Computed values

Formula  Symmetry  Case  Method  Remark  Result
CuS2Y  Pnma, No. 62  Zr at the Y position  HSE06  -  charge-state transition level (+1/0) referenced to the VBM 1.80 eV; charge-state transition level (+1/0) under the CBM 0.86 eV; charge-state transition level (0/-1) referenced to the VBM 2.52 eV; charge-state transition level (0/-1) under the CBM 0.15 eV
Ag2BiO3  Pnn2  Ag vacancy, site 4c at 0.03 0.25 0  HSE06  -  charge-state transition level (0/-1) referenced to the VBM 0.04 eV; charge-state transition level (0/-1) under the CBM 1.55 eV
α-gallium phosphate  -  Zn at the Ga position  r2SCAN with HSE06 band edges  further charges may be stable  charge-state transition level (0/-1) referenced to the VBM 2.28 eV; charge-state transition level (0/-1) under the CBM 4.41 eV
AgGaSe4Si  I-4, No. 82  Ag vacancy  DD-RSH-CAM  further charges may be stable  charge-state transition level (+1/-1) referenced to the VBM 0.34 eV; charge-state transition level (+1/-1) under the CBM 2.76 eV
CdS5Zn4  P3m1, No. 156  H interstitial defect  HSE06  -  charge-state transition level (+1/-1) referenced to the VBM 1.71 eV; charge-state transition level (+1/-1) under the CBM 0.85 eV
HfSiO4  I41/amd  B on Si's site next to a vacancy of O  r²SCAN  -  charge-state transition level (+2/+1) referenced to the VBM -0.36 eV; charge-state transition level (+1/0) referenced to the VBM 3.96 eV; charge-state transition level (0/-1) referenced to the VBM 4.72 eV
Rb2(OH)Br  P21/m  Br on O's site  HSE06  -  charge-state transition level (+1/0) referenced to the VBM 3.51 eV; charge-state transition level (+1/0) under the CBM 1.54 eV; charge-state transition level (0/-1) referenced to the VBM 3.68 eV; charge-state transition level (0/-1) under the CBM 1.37 eV
rock-salt rubidium hydride  -  Cu interstitial defect  r2SCAN+rVV10 with HSE06 band edges  -  charge-state transition level (+3/+2) referenced to the VBM 0.11 eV; charge-state transition level (+3/+2) under the CBM 3.79 eV; charge-state transition level (+2/+1) referenced to the VBM 0.37 eV; charge-state transition level (+2/+1) under the CBM 3.54 eV; charge-state transition level (+1/0) referenced to the VBM 3.79 eV; charge-state transition level (+1/0) under the CBM 0.12 eV
O9Si3SnSr  P-6c2, No. 188  N at the O position, 6k site at (0.42, 0.29, 0.25)  HSE06  further charges may be stable  charge-state transition level (0/-1) referenced to the VBM 2.71 eV; charge-state transition level (0/-1) under the CBM 3.01 eV
S5SeSr6  C2/m, No. 12  Li at the Sr position, 8j site at (0.25, 0.33, 0.75)  DD-RSH-CAM  further charges may be stable  charge-state transition level (+3/-1) referenced to the VBM 0.92 eV; charge-state transition level (+3/-1) under the CBM 3.23 eV
alpha-tin monoxide  -  Li at the Sn position  r2SCAN+rVV10 with HSE06 band edges  -  charge-state transition level (0/-1) referenced to the VBM 0.11 eV; charge-state transition level (0/-1) under the CBM 0.16 eV
YCuTe2  P3m1  N on Te's site, site 1b at 1/3 2/3 0.75  r2SCAN+rVV10 with HSE06 band edges  -  charge-state transition level (0/-1) referenced to the VBM 0.02 eV; charge-state transition level (0/-1) under the CBM 1.10 eV
zinc-blende ZnS  F-43m, No. 216  F at the S position  DD-RSH-CAM  -  charge-state transition level (+1/-1) referenced to the VBM 3.12 eV; charge-state transition level (+1/-1) under the CBM 0.96 eV
2H-tungsten diselenide  -  Na at the W position  HSE06  -  charge-state transition level (0/-1) referenced to the VBM 0.48 eV; charge-state transition level (0/-1) under the CBM 1.04 eV; charge-state transition level (-1/-2) referenced to the VBM 0.97 eV; charge-state transition level (-1/-2) under the CBM 0.55 eV
LiTaO3 (lithium tantalate)  Pnma, No. 62  W at the Ta position  DD-RSH-CAM  -  charge-state transition level (+1/0) referenced to the VBM 3.73 eV; charge-state transition level (+1/0) under the CBM 1.70 eV; charge-state transition level (0/-1) referenced to the VBM 4.63 eV; charge-state transition level (0/-1) under the CBM 0.80 eV
SeTeZn2  P3m1, No. 156  antisite Se on the Zn sublattice, on the 1b lattice site, (x, y, z) = (1/3, 2/3, 0.47)  r2SCAN+rVV10 with HSE06 band edges  further charges may be stable  charge-state transition level (+2/+1) referenced to the VBM 0.04 eV; charge-state transition level (+2/+1) under the CBM 1.46 eV; charge-state transition level (+1/0) referenced to the VBM 0.30 eV; charge-state transition level (+1/0) under the CBM 1.20 eV; charge-state transition level (0/-2) referenced to the VBM 0.99 eV; charge-state transition level (0/-2) under the CBM 0.51 eV
orthorhombic zinc monoantimonide  Pbca, No. 61  Zn vacancy  HSE06  further charges may be stable  charge-state transition level (0/-1) referenced to the VBM 0.00 eV; charge-state transition level (0/-1) under the CBM 0.62 eV; charge-state transition level (-1/-2) referenced to the VBM 0.02 eV; charge-state transition level (-1/-2) under the CBM 0.60 eV
bridgmanite (magnesium metasilicate)  -  N at the O position, on the 8d position, fractional coordinates 0.2, 0.55, 0.7  r2SCAN with HSE06 band edges  -  charge-state transition level (+1/0) referenced to the VBM 1.76 eV; charge-state transition level (+1/0) under the CBM 6.18 eV; charge-state transition level (0/-1) referenced to the VBM 2.85 eV; charge-state transition level (0/-1) under the CBM 5.08 eV
wurtzite zinc oxide  P6_3mc, No. 186  Na–Na defect pair (Na_Zn–Na_Zn)  HSE06  -  charge-state transition level (-1/-2) referenced to the VBM 1.04 eV; charge-state transition level (-1/-2) under the CBM 1.50 eV
Ba3O12SrW2Zn2  R3m, No. 160  H interstitial defect  HSE06  further charges may be stable  charge-state transition level (+1/0) referenced to the VBM 3.90 eV; charge-state transition level (+1/0) under the CBM 0.58 eV; charge-state transition level (0/-1) referenced to the VBM 4.45 eV; charge-state transition level (0/-1) under the CBM 0.04 eV
baddeleyite-type hafnium oxide  -  Cu–N defect pair (Cu_i–N_O)  HSE06  -  charge-state transition level (+4/+2) referenced to the VBM 1.12 eV; charge-state transition level (+4/+2) under the CBM 4.56 eV; charge-state transition level (+2/+1) referenced to the VBM 1.60 eV; charge-state transition level (+2/+1) under the CBM 4.09 eV; charge-state transition level (+1/0) referenced to the VBM 2.20 eV; charge-state transition level (+1/0) under the CBM 3.48 eV
HfZrO4 (HZO)  Pc, No. 7  vacancy–Ta defect pair (V_O–Ta_Hf), ordered alloy structure  HSE06  -  charge-state transition level (-1/-2) referenced to the VBM 4.86 eV; charge-state transition level (-1/-2) under the CBM 0.73 eV; charge-state transition level (-2/-3) referenced to the VBM 5.01 eV; charge-state transition level (-2/-3) under the CBM 0.57 eV
orthorhombic zinc silicon nitride  Pna2_1, No. 33  N vacancy, Wyckoff position 4a (0.11, 0.15, 0.41)  r2SCAN with HSE06 band edges  further charges may be stable  charge-state transition level (-1/-2) referenced to the VBM 4.66 eV; charge-state transition level (-1/-2) under the CBM 0.19 eV
zinc-blende GaAs  F-43m  Mg on Ga's site next to interstitial H  HSE06  -  charge-state transition level (0/-2) referenced to the VBM 1.29 eV; charge-state transition level (0/-2) under the CBM 0.05 eV